Formula  Space group  System  Method  Result
hexagonal La₂BiAlO₆  P-6m2  constrained to the La₂YAlO₆ lattice  DFT-PBE  hole effective mass (harmonic mean over directions) 1.089 m_e
trigonal Ga₃AsSb₂  P3m1  under uniaxial strain of +2.4% in the [1-100] direction  PET-MAD-S 1.6 (machine-learned potential)  atomic volume 27.2 Å3/atom
monoclinic Sc₄AlGaN₆  C2/m  -  DFT-PBEsol  frequency of the lowest Γ-point optical mode (negative values denote imaginary frequencies) 77.87 cm-1; direction-averaged optical dielectric constant 9.448; orientationally averaged refractive index in the long-wavelength limit 3.074
monoclinic Ti₄TaGa₄Al  C2/m  under uniaxial strain of +2% in the [001] direction  DFT-PBE  density of states within about 0.2 eV of the Fermi energy 0.678 states/eV per atom; E_strained − E_unstrained 2.663 meV per atom; σ (uniaxial, tension positive) 2.892 GPa